We ran r²SCAN+rVV10 on Sm2ZnBi4 [P-4m2] and found that its mass per unit volume is 9.92 g/cm^3, its energy above the convex hull of competing phases is 30 meV per atom and its total density of states (TDOS) at EF is 0.28 per eV per atom.

We ran r²SCAN+rVV10 on MgPt(CN)6 [Fm-3m] and found that its mass per unit volume is 2.09 g/cm^3 and its cohesive energy per atom is 5.82 eV/atom.

We ran r²SCAN+rVV10 on AgBiP2Se6 [R3] and found that its mass per unit volume is 5.52 g/cm^3, its energy above the convex hull of competing phases is -17 meV per atom and its cohesive energy per atom is 3.14 eV/atom.

When Li2FeH7 [Fmm2] is calculated with DFT-r2SCAN, the mass per unit volume is 1.70 g/cm^3, the energy above the convex hull of competing phases is 132 meV per atom and the cohesive energy per atom is 2.51 eV/atom.

We ran DFT-PBE on GdTaB3 [P21/m] and found that its mass per unit volume is 10.05 g/cm^3, its cohesive energy per atom is 6.79 eV/atom and its total density of states (TDOS) at EF is 0.27 per eV per atom.

We ran r²SCAN+U on Ba3Fe2O5 [Immm] and found that its mass per unit volume is 5.95 g/cm^3 and its energy above the convex hull of competing phases is 19 meV per atom.

When Zn2Co3FeO8 [R-3m] is calculated with r²SCAN+U, the mass per unit volume is 5.98 g/cm^3 and the energy above the convex hull of competing phases is 19 meV per atom.

We ran r²SCAN+rVV10 on ThOBr [P4/nmm] and found that its mass per unit volume is 8.55 g/cm^3, its cohesive energy per atom is 6.33 eV/atom and its total density of states (TDOS) at EF is 0.511 per eV per atom.

When Cs5GdS4 [R3] is calculated with DFT-PBE, the mass per unit volume is 2.98 g/cm^3, the energy above the convex hull of competing phases is 119 meV per atom and the cohesive energy per atom is 3.19 eV/atom.

We ran DFT-r2SCAN on Mn3MoO6 [R3] and found that its mass per unit volume is 5.36 g/cm^3, its energy above the convex hull of competing phases is 59 meV per atom and its cohesive energy per atom is 5.28 eV/atom.

When LiZr2Tl [P4/mmm] is calculated with DFT-r2SCAN, the mass per unit volume is 7.88 g/cm^3, the energy above the convex hull of competing phases is 137 meV per atom, the cohesive energy per atom is 3.81 eV/atom and the total density of states (TDOS) at EF is 0.83 per eV per atom.

We ran DFT-r2SCAN on CuGaBr4 [P-42c] and found that its mass per unit volume is 4.24 g/cm^3, its energy above the convex hull of competing phases is -38 meV per atom and its cohesive energy per atom is 2.79 eV/atom.

When Eu2NBr2 [P-3m1] is calculated with DFT-PBE, the mass per unit volume is 5.73 g/cm^3, the energy above the convex hull of competing phases is 103 meV per atom, the cohesive energy per atom is 3.89 eV/atom and the total density of states (TDOS) at EF is 1.54 per eV per atom.

When Zr5B4Cl [P-3m1] is calculated with DFT-PBE, the mass per unit volume is 5.69 g/cm^3, the energy above the convex hull of competing phases is 19 meV per atom, the cohesive energy per atom is 6.60 eV/atom and the total density of states (TDOS) at EF is 0.37 per eV per atom.

We ran r²SCAN+U on lanthanum chromium oxide [Im-3] and found that its mass per unit volume is 6.76 g/cm^3 and its energy above the convex hull of competing phases is 23 meV per atom. Experimentally, LaCrO3 (perovskite, Pnma) has a density of 6.74 g/cm³.

We ran DFT-r2SCAN on Ca2Ni3Ga [C2/m] and found that its mass per unit volume is 5.62 g/cm^3, its energy above the convex hull of competing phases is 35 meV per atom, its cohesive energy per atom is 3.76 eV/atom and its total density of states (TDOS) at EF is 0.55 per eV per atom.

When Er5C2N2 [C2/m] is calculated with DFT (LDA), the mass per unit volume is 10.31 g/cm^3 and the total density of states (TDOS) at EF is 0.57 per eV per atom.

When CrO2(OH) [P1] is calculated with DFT-r2SCAN, the mass per unit volume is 3.06 g/cm^3 and the cohesive energy per atom is 4.43 eV/atom.

When Sc4Mg2NiSi3 [Amm2] is calculated with DFT-r2SCAN, the mass per unit volume is 3.36 g/cm^3, the energy above the convex hull of competing phases is 74 meV per atom, the cohesive energy per atom is 4.43 eV/atom and the total density of states (TDOS) at EF is 0.45 per eV per atom.

We ran DFT-r2SCAN on YB9 [P-3m1] (spin-restricted) and found that its mass per unit volume is 3.55 g/cm^3, its cohesive energy per atom is 6.21 eV/atom and its total density of states (TDOS) at EF is 0.141 per eV per atom.

When Li2CrMn2As3 [R-3m] is calculated with DFT-r2SCAN, the mass per unit volume is 4.76 g/cm^3 and the cohesive energy per atom is 3.23 eV/atom.

We ran r²SCAN+rVV10 on barium disulfide [C2/c] and found that its mass per unit volume is 3.82 g/cm^3, its energy above the convex hull of competing phases is 6 meV per atom and its cohesive energy per atom is 4.48 eV/atom. Experiment gives BaS2 (C2/c) a density of 3.84 g/cm³ (YbS2 type, single crystal, X-ray density, X-ray diffraction).

When calcium pentafluoroaluminate [C2221] is calculated with DFT-PBE, the mass per unit volume is 2.95 g/cm^3, the energy above the convex hull of competing phases is 32 meV per atom and the cohesive energy per atom is 5.27 eV/atom.

When Ba4TiReO8 [Cmmm] is calculated with DFT-r2SCAN, the mass per unit volume is 7.00 g/cm^3, the energy above the convex hull of competing phases is 23 meV per atom and the cohesive energy per atom is 5.97 eV/atom.

When Na2MnP [Cmcm] is calculated with DFT-r2SCAN, the mass per unit volume is 2.26 g/cm^3, the energy above the convex hull of competing phases is 32 meV per atom, the cohesive energy per atom is 2.69 eV/atom and the total density of states (TDOS) at EF is 0.15 per eV per atom.

When Hg3Se2Cl2 [I213] is calculated with DFT-r2SCAN, the mass per unit volume is 7.12 g/cm^3, the energy above the convex hull of competing phases is -56 meV per atom and the cohesive energy per atom is 1.86 eV/atom. In experiments on it, the density is 7.65 g/cm³ (cubic, X-ray density).

We ran DFT-PBE on Cs2KCl [R-3m] and found that its mass per unit volume is 2.05 g/cm^3, its energy above the convex hull of competing phases is 45 meV per atom, its cohesive energy per atom is 1.89 eV/atom and its total density of states (TDOS) at EF is 0.52 per eV per atom.

When Li4TiS4 [I-42m] is calculated with r²SCAN+rVV10, the mass per unit volume is 1.87 g/cm^3, the energy above the convex hull of competing phases is 58 meV per atom and the cohesive energy per atom is 4.12 eV/atom.

We ran DFT-r2SCAN on Cs2TeF6 [Fm-3m] and found that its mass per unit volume is 4.19 g/cm^3, its energy above the convex hull of competing phases is 66 meV per atom and its cohesive energy per atom is 3.58 eV/atom.

We ran DFT-PBE on LiNiSi2 [Cmcm] and found that its mass per unit volume is 3.87 g/cm^3, its energy above the convex hull of competing phases is -49 meV per atom, its cohesive energy per atom is 4.28 eV/atom and its total density of states (TDOS) at EF is 0.22 per eV per atom.

When ScCoBe [Cmcm] is calculated with DFT-r2SCAN, the mass per unit volume is 4.78 g/cm^3, the cohesive energy per atom is 4.42 eV/atom and the total density of states (TDOS) at EF is 0.58 per eV per atom.

When Ta4As3Te2 [R3m] is calculated with r²SCAN+rVV10, the mass per unit volume is 10.94 g/cm^3, the energy above the convex hull of competing phases is 30 meV per atom, the cohesive energy per atom is 5.84 eV/atom and the total density of states (TDOS) at EF is 0.34 per eV per atom.